r²SCAN+U run on ZrMoO₄ (space group I4₁/amd, #141) finished: mass per unit volume = 6.60 g/cm^3, formation energy ΔEcp relative to the most competing phases = 46 meV per atom
r²SCAN run on IrPS (space group P213) finished: rigidity modulus = 139 GPa, Young modulus = 341 GPa